PBEsol on HSE06 geometries run on monoclinic HfO₂ in P2₁/c, hydrogen–hydrogen defect pair (Hᵢ–Hᵢ), charge +1, spin 1/2, about C1 symmetry, nucleus: Hf with 7 O at 2.10 to 2.23 Å and 1 H at 2.37 Å, with the most spin (remark: hardly checked against measurements for such a metal; this charge is never the stable one; the orbital term is left out, and may be large; the isotropic part lacks core polarization) finished: isotropic ¹⁷⁷Hf hyperfine coupling a = 1.70 MHz, axial ¹⁷⁷Hf hyperfine coupling b (A∥ = a + 2b) = 6.26 MHz